Task: estimate the rev-vdW-DF2 result for the decomposition of surface-bound CH$_3$CH$_2$I to surface-bound C$_2$H$_5$ and iodine adatom on Ru(0001) (remark: not checked against measurements).
Answer: reaction energy (each species adsorbed separately) -1.63 eV

Task: estimate the optB88-vdW//rev-vdW-DF2 result for MoO(OH)Cl$_2$* → MoO$_2$Cl$_2$* + H* on the Si-terminated tetragonal MoSi$_2$(112) surface (remark: this method puts whole depositions too far uphill).
Answer: reaction energy (each species adsorbed separately) -0.35 eV

Task: estimate the r²SCAN+rVV10 result for the etch step *PtO + *O → PtO2(g) (the Pt is an adatom, and takes O from the terrace) on Pt(111) with a terrace O density of 8.4 per nm² (1.07 nm² cell) (remark: not checked against measurements).
Answer: reaction energy (to the separated products) 1.02 eV, reaction energy (to the adsorbed products, before desorption) -0.97 eV and desorption energy of the gaseous product 1.99 eV

Q: What does rev-vdW-DF2 give for H scission step SiHOC(CH$_3$)(CHC(CH$_3$)(O))* → SiOC(CH$_3$)(CHC(CH$_3$)(O))* + H* on the (321) facet of Mo (remark: not checked against measurements)?
A: The reaction energy (each species adsorbed separately) is -0.64 eV.

Q: What does rev-vdW-DF2 give for N(CH$_3$)$_2$(ads) → CH$_3$NCH$_2$(ads) + H(ads) on Al-terminated γ-TiAl(110) (remark: not checked against measurements)?
A: The reaction energy (each species adsorbed separately) is 0.08 eV.

Task: estimate the rev-vdW-DF2 result for the decomposition of surface-bound NH$_2$NH to surface-bound NHNH and hydrogen adatom on Rh(111) (remark: not checked against measurements).
Answer: reaction energy (each species adsorbed separately) 0.27 eV

Q: What does rev-vdW-DF2//r²SCAN+rVV10 give for the reaction Si-H* + Ru(cymene)(chd) → Si-Ru(cymene)(chd·H)* (Ru(cymene)(chd) = (1,3-cyclohexadiene)(p-cymene)ruthenium) on 2×1-reconstructed Si(100) with both atoms of each dimer terminated by one H apiece (1.18 nm² cell) (remark: not checked against measurements; the path runs on past a lower product)?
A: The reaction energy (from the separated reactants to the adsorbed products) is -0.59 eV.

Task: estimate the rev-vdW-DF2//r²SCAN+rVV10 result for the reaction Si2H6(g) → Si2H5* + H* (dissociative adsorption) at neighbouring atoms of two dimers in one row (bare Ge and bare Ge) on clean Si(001)-2×1 (2.36 nm² cell) (remark: not checked against measurements; a state with two lone dangling bonds may have a lower, spin-polarized form).
Answer: reaction energy (from the separated reactants to the product) -1.29 eV

Task: estimate the optB88-vdW//rev-vdW-DF2 result for the reaction of adsorbed Si$_2$H$_6$ with adsorbed I to form adsorbed SiH$_3$SiH$_2$ and adsorbed HI on the Si-terminated (110) facet of Mo$_3$Si (remark: not checked against measurements; an adsorbate has partly split).
Answer: reaction energy (each species adsorbed separately) 0.66 eV

Task: estimate the r²SCAN+rVV10//rev-vdW-DF2 result for dissociation of adsorbed SiH$_3$I into adsorbed SiH$_2$I and an adsorbed H atom on Si-terminated PtSi(011) (axes b < a < c) (remark: not checked against measurements).
Answer: reaction energy (each species adsorbed separately) -1.56 eV

Task: estimate the rev-vdW-DF2 result for SiBr$_3$N(CH$_3$)$_2$* → N(CH$_3$)$_2$* + SiBr$_3$* on the Si-terminated C49-TiSi$_2$(021) surface (a < c < b) (remark: not checked against measurements).
Answer: reaction energy (each species adsorbed separately) -0.88 eV

Q: What does optB88-vdW//rev-vdW-DF2 give for Al(C2H5)2* + RuCl4* -> Al(C2H5)2Cl* + RuCl3* on Al-terminated RuAl (100) (remark: this method puts whole depositions too far uphill; a bond is so stretched that an adsorbate may be little more than its pieces)?
A: The reaction energy (each species adsorbed separately) is -0.82 eV.